Calculated properties

| Compound | Space group | Case | Functional | Surface energy per unit area [J m-2] |
|---|---|---|---|---|
| orthorhombic La2RhN3 | Immm, no. 71 | (101) surface plane, La termination above N | r²SCAN | 1.37 |
| Nd2Te3 | Pnma | (101) surface, ending in Te over Te and NdTe | r²SCAN+rVV10 | 0.68 |
| trigonal MgRu2O6 | P321, no. 150 | (10-10) surface plane, O termination above 2 O and MgRu | r²SCAN | 1.25 |
| hexagonal FeNi3 | P63/mmc, no. 194 | (10-11) surface plane, FeNi termination above 2 Ni | r²SCAN | 2.67 |
| orthorhombic Sr3In5 | Cmcm, no. 63 | (010) surface plane, 2 Sr termination above 2 In | r²SCAN | 0.53 |
| τ-Ni20AlB14 | - | (111) surface plane, B termination above 3 Ni | r²SCAN | 2.15 |
| hexagonal Zr5Al3C | P63/mcm, no. 193 | (0001) surface plane, half a plane of Zr2C termination above Zr3Al3 | r²SCAN | 1.93 |
| Heusler MgNi2In | Fm-3m, no. 225 | (111) surface plane, half a plane of Mg termination above Ni | r²SCAN | 1.56 |
| Ti3O2 | R-3c | (10-11) surface, ending in Ti over O, Ti and O | r²SCAN | 1.89 |
| Sr2MnGe2O7 melilite | - | (101) surface plane, O (out of GeO2) termination above Sr, O, GeO (out of GeO2) and O | r²SCAN+U | 0.84 |
| tetragonal BaCu2S2 | I4/mmm, no. 139 | (101) surface plane, S termination above Cu | r²SCAN | 0.62 |
| BiSc3S6 | P21/m | (001) surface, ending in Sc over S | r²SCAN | 0.68 |
| rhombohedral CuCrSe2 | R3m, no. 160 | (11-20) surface plane, CuCrSe2 termination above CuCrSe2 | r²SCAN | 0.59 |
| rhombohedral Ag6PtF12 | R-3, no. 148 | (11-20) surface plane, Ag termination above F, F, Ag and 2 F | r²SCAN | 0.31 |
| tetragonal Ag2CuGeS4 | I-4, no. 82 | (110) surface plane, half a plane of AgCu termination above S | r²SCAN | 0.57 |
| tetragonal Ca2Pt4P3 | I-4m2, no. 119 | (114) surface plane, Pt termination above P | r²SCAN | 0.91 |